Computed values

Q: What does r2SCAN+rVV10 give for a shorted capacitor of wurtzite Al0.67Sc0.33N (0001) on Pt(111) and under Ti-ended TiN(111) (8 cation planes thick, ordered alloy with zigzag chains of the rarer cation, fcc Pt and rock-salt TiN strained to fit the film, abrupt single-domain model, polarized away from the top interface, planes counted from the interface that the polarization points away from) (remark: not checked against measurements; the top electrode is strained by up to 5.6%)?
A: The average Bader charge of the cations in cation plane 7 is 2.23 e and the average Bader charge of the cations in cation plane 8 is 2.18 e.

Q: What does r2SCAN give for Sn-doped GaAs (F-43m, 6.9×10²⁰ cm⁻³, 3.12% of Ga sites substituted) (neutral dopants in a periodic supercell, undoped r2SCAN lattice parameters, without SOC) (remark: the same calculation in HSE06 missed its lab check; the sampled k-points may miss some valleys)?
A: The Fermi level position with respect to the valence band edge (EF − Ev) is 1.608 eV, the increase in the optical absorption threshold energy is 0.733 eV, the electron optical effective mass is 0.204 m_0 and the unscreened Drude plasma energy is 2.15 eV.

Task: estimate the harmonic transition-state theory on r2SCAN+rVV10//rev-vdW-DF2 result for the reaction C2H6* → C2H5* + H* on Si-terminated PtSi(011) (axes b < a < c) (remark: the same calculation in rev-vdW-DF2 missed its lab check on barriers).
Answer: log10 of the rate constant of the forward reaction in s⁻¹ at 200 °C 1.3, log10 of the rate constant of the forward reaction in s⁻¹ at 300 °C 3.0, log10 of the rate constant of the forward reaction in s⁻¹ at 400 °C 4.2, 300 °C reverse rate constant per site at unit coverages, log10(k/s⁻¹) -7.8 and log10 of the reactive sticking probability at 300 °C -8.7

Task: estimate the r2SCAN-D4//PBE0-D3(BJ) result for the gas-phase reaction Ge(OEt)4 + H2S → Ge(OEt)3(SH) + EtOH (remark: not checked against measurements).
Answer: reaction enthalpy at 298 K -3.6 kJ mol⁻¹

Task: estimate the PBE0-D3(BJ)//ωB97X-D3(BJ) result for the gas-phase reaction WF6 + Si(OH)2(OSiH3)2 → W(OSi(OH)(OSiH3)2)F5 + HF (second reactant: a molecular model of a geminal silanol; surface modeled: silica) (remark: not checked against measurements).
Answer: H(TS) − H(separated reactants) at 298 K on the singlet (S = 0) surface 52.2 kJ mol⁻¹

Task: estimate the rev-vdW-DF2 result for the step in which adsorbed CH₃C(O)NCH and adsorbed O react to give adsorbed CH₃C(O)NC and adsorbed OH on Cu(111) (remark: not checked against measurements).
Answer: ΔE_rxn (species adsorbed separately) -0.52 eV

Q: What does r2SCAN+rVV10//rev-vdW-DF2 give for SiH₂I₂(a) → SiH₂I(a) + I(a) on the Si-terminated (101̄2) face of TaSi₂ (remark: the same calculation in rev-vdW-DF2 missed its lab check; it probably has a faster way to split)?
A: The forward barrier Ea,fwd, referenced to the adsorbed reactant is 0.10 eV and the apparent activation barrier, referenced to the gas-phase reactant is -1.05 eV.

Task: estimate the r2SCAN+rVV10 result for Gd impurity replacing Hf at the 180° DW on (110) in the polar o-phase (Pca2_1) of Hf₀.₅Zr₀.₅O₂ (with the tetragonal pattern reversed and the polar layers in register, cations ordered in planes that alternate along c, charge -1, defect at (0.5, 0.5, 0) of the non-polar parent's cell, one defect per 74 Å² of wall) (remark: not checked against measurements; uncorrected for its images' field, which can attract the wall).
Answer: defect binding energy at the domain wall, where positive values favour binding 0.169 eV and absolute energy difference between the two domains 0.000 eV

Q: What does ωB97M-V/SMD//B3LYP-D4 with no outer waters give for the [Sn(C₆H₅N₃)(H₂O)₃]²⁺ complex in water (distorted seesaw, singlet, ligand bound by 1 ring N, protonated at ring N; ligand, in any protonation state: benzotriazole)?
A: The Wiberg bond index (WBI) for Sn–N(ligand ring) is 0.44, the minimum Sn–water Wiberg bond order is 0.26 and the largest Sn–water Wiberg bond order is 0.35.

Q: What does LAK + Boltzmann transport with a constant relaxation time give for Ir6Sn5B2 [P-62m] (r2SCAN structure) (remark: the same calculation in r2SCAN missed its lab check on Hall coefficients for a constant mean free path)?
A: The ordinary Hall coefficient for B ∥ a and ωcτ ≪ 1 at 295 K (RH < 0 for electrons) is 9.79 ×10⁻¹⁰ m³/C, the normal Hall coefficient at 295 K in a weak magnetic field parallel to c (negative for n-type conduction) is -1.04 ×10⁻¹⁰ m³/C and the directional mean of the ordinary Hall coefficient for ωcτ ≪ 1 at 295 K (RH < 0 for electrons) is 6.18 ×10⁻¹⁰ m³/C.

Q: What does HSE06 on r2SCAN geometries give for an In atom (bonded to 5 O and 1 H; to 5 O without the defect; 2.18 Å from the defect) at interstitial H (charge -1; as H on metal; nearest metals Zn at 1.7 Å, Zn at 1.9 Å, In at 2.2 Å, Ga at 2.7 Å and Ga at 3.1 Å) in melt-quenched amorphous InGaZnO₄ (quench rate 3 K/ps) (remark: such values missed their lab check, which had only other elements; a learned potential made the glass; usually not the lowest form at this charge; includes a lasting rearrangement of the glass)?
A: The QCC C_Q for In-115 is 211 MHz.

Q: What does r2SCAN+rVV10 give for the reaction Mg-O + HF → Mg-F + H-O of one molecule with one Mg-O bond in amorphous MgSiO3 (at one 3.05 Å bond picked as typical, with the attacked Mg bonded to 5 O, and the leaving O to 2 Si at angles of 77° and 149° to the bond, in the product) (remark: a learned potential made the glass; other bonds change too; the attacked bond doesn't fully break)?
A: The distance of the departing oxygen atom from the attacked magnesium atom is 2.88 angstrom, the Mg–F distance (attacked atom to the molecule's F) is 1.96 angstrom, the d(F_molecule–H_transferred) is 3.17 angstrom and the d(O_leaving–H_transferred) is 1.00 angstrom.

Q: What does rev-vdW-DF2//r2SCAN+rVV10 give for the reaction Ru(tmm)(CO)3 → Ru(tmm)(CO)2* + CO (Ru(tmm)(CO)3 = tricarbonyl(trimethylenemethane)ruthenium) at a full inhibitor layer of trimethoxy(phenyl)silane (bound by SiPh(OMe)3 + H* → SiC8H11O2* + CH4O; 2.1 per nm²), less one molecule per cell, on a-SiO₂ with a surface OH coverage of 4.1 per nm² (simulation cell cross-section 1.45 nm²) (remark: not checked against measurements; an unconfirmed saddle; one patch of a glass that a learned potential made; the reference layer relaxed to a lower form; the slab has a lower form)?
A: The ETS relative to the separated reactants is 1.10 eV, the activation energy Ea referenced to the adsorbed state is 1.79 eV and the ΔETS, inhibited minus uninhibited surface, each at its best site is 0.02 eV.

Task: estimate the scalar-relativistic LDA result for a pair of neutral Na and Rb atoms in vacuum (lowest electronic state found, relative to the separated-atom limit) (remark: not checked against measurements).
Answer: interaction energy at a separation of 0.2 Å 7795.3 eV, interaction energy at a separation of 0.25 Å 4896.1 eV, interaction energy at a separation of 0.3 Å 3205.2 eV, interaction energy at a separation of 0.35 Å 2181.5 eV, interaction energy at a separation of 0.4 Å 1543.3 eV and interaction energy at a separation of 0.45 Å 1131.3 eV

Q: What does transition-state theory on HSE06-D3(BJ)//r2SCAN+rVV10 give for bis(ethylcyclopentadienyl)ruthenium adsorbed on a full inhibitor layer of butyltrihydroxysilane (bound by Si(nBu)(OH)3 + NH2* → SiC4H11O3* + NH3; 3.4 per nm²) on amorphous Si3N4 with 4.3 NH2 and 4.3 NH per nm² (1.16 nm² cell, gas at 10 Pa) (remark: not checked against measurements; one patch of a glass that a learned potential made; the slab has a lower form; with estimated vibrations)?
A: The log10 of the equilibrium fractional coverage of the molecular (non-dissociated) precursor state at 250 °C, ignoring its reactions is -6.3.

Task: estimate the r2SCAN on r2SCAN+rVV10 geometries result for the reaction Si-O + NH3 → Si-NH2 + H-O of one molecule with one Si-O bond in organosilica glass (SiCOH) with Si:CH3 = 3:1 (model composition Si₃₀C₁₀O₅₅H₃₀) (attack at the Si of one SiO4 unit, 1.61 Å bond taken as typical, leaving O shared by 2 Si with a bridging angle of 132°) (remark: the same calculation in r2SCAN+rVV10 missed its lab check on reaction energies; the glass is a bond-switching model).
Answer: ΔE_rxn (vs. free molecule + empty glass, negative = favourable) 1.16 eV